{"formula": "rhombohedral Ba₈Ru₇O₂₄", "sg": "R3̄m, no. 166", "xc": "DFT (r2SCAN)", "G-modulus [GPa]": 54, "tensile modulus [GPa]": 140}
{"formula": "(011)-oriented orthorhombic Co₉Ge₂Si surface", "sg": "Immm, no. 71", "xc": "DFT (r2SCAN)", "γ_surf [J/m^2]": 2.02}
{"formula": "rhombohedral Ba₂NiTiO₆", "sg": "R3m, no. 160", "xc": "DFT (r2SCAN)", "V/N [Å³ per atom]": 12.9}
{"formula": "LaPO4", "sg": "P21/c", "case": "(010) surface", "xc": "DFT (r2SCAN)", "semi-local DFT ionization potential (IP) [eV]": 7.34, "semilocal EA [eV]": 1.97}